First-principles data

We ran DD-r2SCAN on interstitial H next to interstitial H in rhombohedral LaAlO3 (R-3c) (in its lowest form at each charge) (remark: rough, as the host's stress is far from linear; not checked against measurements) and found that its pressure coefficient of the transition level's height above the valence band (+2/0) is 0 meV/GPa and its pressure coefficient of the transition level's depth below the conduction band (+2/0) is -8 meV/GPa.
When C on Si's site next to a vacancy of O in alpha-quartz SiO2 (P3221) (in its lowest form at each charge) is calculated with HSE06 (remark: depends on the cell's size; not checked against measurements), the pressure coefficient of the transition level's height above the valence band (-1/-2) is 116 meV/GPa and the pressure coefficient of the transition level's depth below the conduction band (-1/-2) is -11 meV/GPa.